| formula | system | method | remark | molecular adsorption energy (negative if bound) [eV] |
|---|---|---|---|---|
| Ru (0001), bare | bis(ethylcyclopentadienyl)ruthenium adsorbed on a full inhibitor layer of butanethiol (bound by BuSH → C4H9S* + ½ H2; 5.7 per nm²), less one molecule per cell,, in-plane cell area 1.57 nm² | optB88-vdW//r2SCAN+rVV10 | not checked against measurements | -0.92 |
| amorphous SiO2 film surface with an areal OH density of 4.1/nm² | MoCl5 adsorbed on a full inhibitor layer of ethanol (bound by EtOH + OH* → C2H5O* + H2O; 3.4 per nm²), less one molecule per cell,, in-plane cell area 1.45 nm² | rev-vdW-DF2//r2SCAN+rVV10 | not checked against measurements; one patch of a glass that a learned potential made; the slab has a lower form | -0.94 |